Calculated properties

| compound | space group | functional | result |
|---|---|---|---|
| rhombohedral Cd2P2Se6 | #148 | r²SCAN+rVV10 | separation ΔE between the top valence band and the next lower band at the hole band edge 0.61 eV; closest approach in energy of the next band to the lowest conduction band in the vicinity of the CBM 0.80 eV; minimum splitting between the top two valence bands near the VBM 0.25 eV; average in-plane hole effective mass 0.62 m_e |
| K2Tl2V2O7 | P-3m1 | r2SCAN | separation ΔE between the top valence band and the next lower band at the hole band edge 0.89 eV; closest approach in energy of the next band to the lowest conduction band in the vicinity of the CBM 0.00 eV; minimum splitting between the top two valence bands near the VBM 0.79 eV; splitting between the spin-up and spin-down conduction band minima 0.00 eV; depth of the highest opposite-spin valence state below the valence band maximum 0.00 eV |
| monoclinic potassium chromium tin sulfide (KCrSnS4) | #10 | r2SCAN | separation ΔE between the top valence band and the next lower band at the hole band edge 0.18 eV; closest approach in energy of the next band to the lowest conduction band in the vicinity of the CBM 1.04 eV; minimum splitting between the top two valence bands near the VBM 0.05 eV |
| tetragonal Sc2Ba3O5Te | #123 | r2SCAN | separation ΔE between the top valence band and the next lower band at the hole band edge 0.00 eV |
| orthorhombic strontium palladium oxide (Sr2PdO3) | #71 | r2SCAN | separation ΔE between the top valence band and the next lower band at the hole band edge 0.38 eV; closest approach in energy of the next band to the lowest conduction band in the vicinity of the CBM 2.88 eV; minimum splitting between the top two valence bands near the VBM 0.05 eV; averaged effective mass of the heavier carrier type (electron or hole) 1.76 m_e |
| Mg2BiI | R-3m | r²SCAN+rVV10 | separation ΔE between the top valence band and the next lower band at the hole band edge 0.00 eV; closest approach in energy of the next band to the lowest conduction band in the vicinity of the CBM 0.17 eV; minimum splitting between the top two valence bands near the VBM 0.00 eV; limited electron density-of-states effective mass 1.26 m_e |
| CaPbSb2Br4 | P21/m | r²SCAN+rVV10 | separation ΔE between the top valence band and the next lower band at the hole band edge 0.38 eV; closest approach in energy of the next band to the lowest conduction band in the vicinity of the CBM 0.19 eV; minimum splitting between the top two valence bands near the VBM 0.37 eV; avg. intralayer electron eff. mass 0.18 m_e |
| monoclinic Ga2BaGe2O8 | #15 | r2SCAN | separation ΔE between the top valence band and the next lower band at the hole band edge 0.01 eV; closest approach in energy of the next band to the lowest conduction band in the vicinity of the CBM 1.51 eV; minimum splitting between the top two valence bands near the VBM 0.00 eV; splitting between the spin-up and spin-down conduction band minima 0.00 eV; depth of the highest opposite-spin valence state below the valence band maximum 0.00 eV |
| orthorhombic Ge3As2S3 | #31 | r²SCAN+rVV10 | separation ΔE between the top valence band and the next lower band at the hole band edge 0.60 eV; closest approach in energy of the next band to the lowest conduction band in the vicinity of the CBM 0.29 eV; minimum splitting between the top two valence bands near the VBM 0.48 eV; average in-plane hole effective mass 0.17 m_e |
| trigonal sodium chromium telluride (NaCrTe2) | #164 | r2SCAN | separation ΔE between the top valence band and the next lower band at the hole band edge 0.00 eV; closest approach in energy of the next band to the lowest conduction band in the vicinity of the CBM 0.24 eV; minimum splitting between the top two valence bands near the VBM 0.00 eV |
| ZnBeP2Se6 | R3 | r²SCAN+rVV10 | separation ΔE between the top valence band and the next lower band at the hole band edge 0.58 eV; closest approach in energy of the next band to the lowest conduction band in the vicinity of the CBM 0.66 eV; minimum splitting between the top two valence bands near the VBM 0.32 eV; average in-plane hole effective mass 0.59 m_e |
| tetragonal MnSrSbF | #129 | r2SCAN | separation ΔE between the top valence band and the next lower band at the hole band edge 0.00 eV; closest approach in energy of the next band to the lowest conduction band in the vicinity of the CBM 0.00 eV; minimum splitting between the top two valence bands near the VBM 0.00 eV |